Compound  Symmetry  Method  Calculated minimum direct band gap [eV]
As1 B2 Sb1  P4̄m2, tetragonal  GW (G0W0 from PBE)  1.357